Cu₂ZnSiTeSe₃ (Cm, #8), Ni replacing Cu (Ni(Cu)) | the study of a defect (r2SCAN, along one configuration coordinate) | Huang-Rhys factor of the defect 4.9 | acceptor emission bandwidth at RT 0.19 eV
AgCdBeAlS₄ (Pc, #7), Pd replacing Ag (Pd(Ag)) | the study of a defect (r2SCAN+rVV10, along one configuration coordinate) | Huang-Rhys factor of the defect 11.0 | acceptor emission bandwidth at RT 0.36 eV
LiCd₂Zn₂AlS₆ (P2₁, #4), P replacing S (P(S)) | the study of a defect (r2SCAN+rVV10, along one configuration coordinate) | Huang-Rhys factor of the defect 13.1 | acceptor emission bandwidth at RT 0.34 eV